crystal  space group  functional  volume [Å³/atom]
Ta$_{4}$Mn  I4/m, #87  HISS  17